Calculated properties

yttrium lutetium germanide YLuGe2 [Pbcm], 2/2 SL / PBEsol / elastic-constant Debye temperature TD: 327.1 K
Na2SrSeS [P3m1], 1/1 SL / PET-OMat-S (machine-learned potential) / elastic-constant Debye temperature TD: 284.9 K